Calculated properties

cubic sodium tungsten bronze (WNaO3), (310) surface plane | r2SCAN meta-GGA | surface energy 1.24 J/m2
titanium zinc germanide (Ti2Zn5Ge) [Pbam] | r2SCAN meta-GGA | net moment 0.00 μB/atom
K6MgO4 [P63mc], (11-20) surface | r2SCAN+rVV10 | surface energy 0.45 J/m2
Mo6TiFe2Rb2O24 [P-1] | r2SCAN+U | largest atomic moment 4.02 μB | magnetisation 0.00 T | lead of parallel spins over the best other order -3 meV per magnetic atom